Computed values

| Compound | Space group | Method | Formation energy [eV per atom] | measured |
|---|---|---|---|---|
| HgAu2(CN)4 | C2/m | r2SCAN+rVV10 | 0.5 | - |
| WLa$_{6}$O$_{12}$ | #148 | PBE | -3.2 | WLa6O12 (phase not stated): formation enthalpy -6412 kJ/mol |